With PBE0-D3(BJ)//ωB97X-D3(BJ), we obtain for the gas-phase dissociative electron attachment e⁻ + PhPO3H2 → Ph + PO(OH)2⁻ (parent molecule: phenylphosphonic acid) (remark: not checked against measurements) a thermodynamic energy threshold E_thr at 0 K of 2.00 eV. Calculations on the polar dissociation of an isolated SiCl(OH)3 molecule to Si(OH)3⁺ and Cl⁻ by electron impact with r2SCAN-D4//ωB97X-D3(BJ) (remark: not checked against measurements) yield a thermodynamic energy threshold E_thr at 0 K of 8.24 eV. Calculations on I⁻ production by DEA to gas-phase FeI2(CO)3 with FeI(CO)3 as the neutral fragment with ωB97M-V//ωB97X-D3(BJ) (remark: not checked against measurements; a ground state's spin is unsure) yield a thermodynamic energy threshold E_thr at 0 K of -1.31 eV. Calculations on the gas-phase ion-pair formation e⁻ + Si(tBu)Cl3 → SiCl3⁻ + tBu⁺ + e⁻ with ωB97M-V//ωB97X-D3(BJ) (remark: not checked against measurements) yield a thermodynamic energy threshold E_thr at 0 K of 7.32 eV. Calculations on the gas-phase dissociative ionization e⁻ + 2-C4F8 → CF3CFCF + CF3⁺ + 2 e⁻ (parent molecule: (E)-octafluoro-2-butene) with r2SCAN-D4//ωB97X-D3(BJ) yield a thermodynamic energy threshold E_thr at 0 K of 13.20 eV. Calculations on the gas-phase dissociative electron attachment e⁻ + Bi(vinyl)3 → Bi(vinyl)2⁻ + C2H3 with r2SCAN-D4//ωB97X-D3(BJ) (remark: not checked against measurements) yield a thermodynamic energy threshold E_thr at 0 K of 0.88 eV. Calculations on the gas-phase ion-pair formation e⁻ + SiH(OEt)2 → SiH(OEt)⁻ + OEt⁺ (rearranged) + e⁻ with CCSD(T)//ωB97X-D3(BJ) (remark: not checked against measurements) yield a thermodynamic energy threshold E_thr at 0 K of 9.29 eV. With B2GP-PLYP-D3(BJ)//ωB97X-D3(BJ), we obtain for the gas-phase dissociative ionization e⁻ + GeCl3(OtBu) → GeCl3 + OtBu⁺ (rearranged) + 2 e⁻ (remark: not checked against measurements) a thermodynamic energy threshold E_thr at 0 K of 9.63 eV.